formula & symmetry & system & experiment & theory & result \\
\hline
cesium hexafluoroniobate & R-3, rhombohedral & - & - & r²SCAN & crystallographic density Dx 3.89 g/cm3; energy relative to competing phases -39 meV/atom; E_coh per atom 4.98 eV/atom \\
Bi2Cr5O18 & P1, triclinic & - & - & r2SCAN+rVV10 & crystallographic density Dx 4.19 g/cm3; energy relative to competing phases 50 meV/atom; E_coh per atom 4.64 eV/atom \\
Pt8AlSnGe6 & Pm, monoclinic & - & - & OFR2 & crystallographic density Dx 13.47 g/cm3; DOS(EF) 0.25 per eV per atom \\
Li17In21O40 & Cm, monoclinic & - & - & r²SCAN & crystallographic density Dx 5.97 g/cm3; energy relative to competing phases 28 meV/atom; E_coh per atom 4.36 eV/atom \\
Th3As & Pbcm, orthorhombic & without spin polarization & - & r²SCAN & crystallographic density Dx 10.51 g/cm3; E_coh per atom 5.88 eV/atom; DOS(EF) 0.941 per eV per atom \\
Mg2InIrTeO8 & C2, monoclinic & - & - & r²SCAN & crystallographic density Dx 6.50 g/cm3; energy relative to competing phases 116 meV/atom; E_coh per atom 4.65 eV/atom \\
TiWRe2 & Fm-3m & - & - & GGA-PBEsol & crystallographic density Dx 16.84 g/cm3; energy relative to competing phases -55 meV/atom; DOS(EF) 0.34 per eV per atom \\
MgScAlO4 & P2/m, monoclinic & - & - & r²SCAN & crystallographic density Dx 3.55 g/cm3; energy relative to competing phases 36 meV/atom; E_coh per atom 6.35 eV/atom \\
Ba31CaTi7SiN32 & P1, triclinic & - & - & r2SCANh & crystallographic density Dx 5.66 g/cm3; energy relative to competing phases 63 meV/atom \\
Ga5AlO9 & P-3, trigonal & - & - & r2SCAN+rVV10 & crystallographic density Dx 6.13 g/cm3; energy relative to competing phases 10 meV/atom; E_coh per atom 5.31 eV/atom \\
LaIn3 & Pm-3m, cubic & - & - & MS2 & crystallographic density Dx 7.65 g/cm3; DOS(EF) 0.58 per eV per atom \\
Be4TaN4 & P6_3/mmc, hexagonal & - & - & r²SCAN & crystallographic density Dx 6.35 g/cm3; energy relative to competing phases 166 meV/atom; E_coh per atom 5.78 eV/atom; DOS(EF) 0.23 per eV per atom \\
Li2La6Y2Si6O24(O2) & P-1, triclinic & - & - & r²SCAN & crystallographic density Dx 4.90 g/cm3; energy relative to competing phases 28 meV/atom; E_coh per atom 6.61 eV/atom \\
Pa3AsN4 & Cmcm, orthorhombic & - & - & r²SCAN & crystallographic density Dx 10.16 g/cm3; energy relative to competing phases -69 meV/atom; E_coh per atom 7.05 eV/atom \\
Ti2GeO6 & I41/amd & - & - & r²SCAN & crystallographic density Dx 4.38 g/cm3; energy relative to competing phases 42 meV/atom; E_coh per atom 6.15 eV/atom \\
Mg4SnAs4 & P-43m, cubic & - & - & r2SCAN+rVV10 & crystallographic density Dx 3.77 g/cm3; energy relative to competing phases 192 meV/atom; E_coh per atom 2.97 eV/atom; DOS(EF) 0.17 per eV per atom \\
Sc11ThN12 & P4/mmm, tetragonal & - & - & r²SCAN & crystallographic density Dx 5.13 g/cm3; energy relative to competing phases 67 meV/atom; E_coh per atom 6.56 eV/atom; DOS(EF) 0.09 per eV per atom \\
Tl2OsO5 & P2_1/c, monoclinic & - & - & r²SCAN & crystallographic density Dx 8.08 g/cm3; E_coh per atom 4.29 eV/atom \\
Rb3TlCu2Nb2O2Te6 & P-1, triclinic & - & - & r²SCAN & crystallographic density Dx 4.86 g/cm3; energy relative to competing phases 46 meV/atom; E_coh per atom 3.83 eV/atom \\
LaY2Ni2CuSi5Se & Pmmn, orthorhombic & - & - & r²SCAN & crystallographic density Dx 5.65 g/cm3; energy relative to competing phases 42 meV/atom; E_coh per atom 5.23 eV/atom; DOS(EF) 0.24 per eV per atom \\
Sc2CoIn8 & P4/mmm, tetragonal & - & - & r²SCAN & crystallographic density Dx 7.48 g/cm3; energy relative to competing phases 0 meV/atom; E_coh per atom 3.20 eV/atom; DOS(EF) 0.39 per eV per atom \\
sodium trisilicate & Aem2, orthorhombic & - & - & r²SCAN & crystallographic density Dx 2.39 g/cm3; E_coh per atom 5.79 eV/atom \\
ScHfRu2 & Fm-3m, cubic & - & - & r²SCAN & crystallographic density Dx 10.71 g/cm3; energy relative to competing phases -7 meV/atom; E_coh per atom 6.51 eV/atom; DOS(EF) 0.43 per eV per atom \\
RbCu(OH)4 & C2/m, monoclinic & - & - & r2SCAN+rVV10 & crystallographic density Dx 3.35 g/cm3; energy relative to competing phases 9 meV/atom; E_coh per atom 3.69 eV/atom \\
niobium digermanide & Fddd, orthorhombic & - & NbGe2 (CrSi2 type, P6222): density 8.295 g/cm³ (X-ray density) & r²SCAN & crystallographic density Dx 8.08 g/cm3; E_coh per atom 5.02 eV/atom; DOS(EF) 0.334 per eV per atom \\
Pm8Al3N6 & P-3m1, trigonal & - & - & r²SCAN & crystallographic density Dx 6.95 g/cm3; energy relative to competing phases 38 meV/atom; DOS(EF) 0.22 per eV per atom \\
Ta4Ir5Ga & C2/m, monoclinic & - & - & r²SCAN & crystallographic density Dx 18.75 g/cm3; E_coh per atom 7.63 eV/atom; DOS(EF) 0.553 per eV per atom \\
spinel nickel germanate & - & - & - & r2SCAN+U+rVV10 & crystallographic density Dx 6.08 g/cm3; energy relative to competing phases -43 meV/atom \\
Ca3Hf5O3N5 & P4/mmm, tetragonal & - & - & r²SCAN & crystallographic density Dx 9.58 g/cm3; energy relative to competing phases 75 meV/atom; E_coh per atom 6.74 eV/atom; DOS(EF) 0.20 per eV per atom \\
RuSbI & P2_13, cubic & - & - & r2SCAN+rVV10 & crystallographic density Dx 8.53 g/cm3; energy relative to competing phases 185 meV/atom; E_coh per atom 3.72 eV/atom \\
Ti2PTe2 & R-3m, rhombohedral & - & - & r2SCAN+rVV10 & crystallographic density Dx 5.73 g/cm3; energy relative to competing phases -11 meV/atom; E_coh per atom 4.72 eV/atom; DOS(EF) 0.40 per eV per atom \\
Ba3Ca4H12BrCl & P-6, hexagonal & - & - & r²SCAN & crystallographic density Dx 3.38 g/cm3; energy relative to competing phases 63 meV/atom; E_coh per atom 3.07 eV/atom \\